First-principles data

Diffusion of interstitial As in zincblende gallium(III) phosphide (path: the lowest for long-range travel, charge +1) was studied in HSE06 hybrid DFT (remark: a rival form or path lies close; not checked against measurements), where its migration volume (positive if pressure raises the barrier) equals -1.6 Å³, its slope of the migration barrier with tensile biaxial strain in the (001) plane (minimum over orientations) equals -12 meV/%, its slope of the migration barrier with tensile biaxial strain in the (001) plane (maximum over orientations) equals 43 meV/%, its slope of the migration barrier with tensile strain under uniaxial stress along [110] (minimum over orientations) equals -68 meV/% and its slope of the migration barrier with tensile strain under uniaxial stress along [110] (maximum over orientations) equals 67 meV/%.

Diffusion of Al-site Y via Al vacancies in theta-aluminum oxide (path: the lowest for long-range travel along one line, charge -3) was studied in r2SCAN meta-GGA (remark: a rival form or path lies close; not checked against measurements), where its migration volume (positive if pressure raises the barrier) equals 2.7 Å³, its slope of the migration barrier with tensile biaxial strain in the (001) plane equals -44 meV/% and its slope of the migration barrier with tensile strain under uniaxial stress along [100] equals 246 meV/%.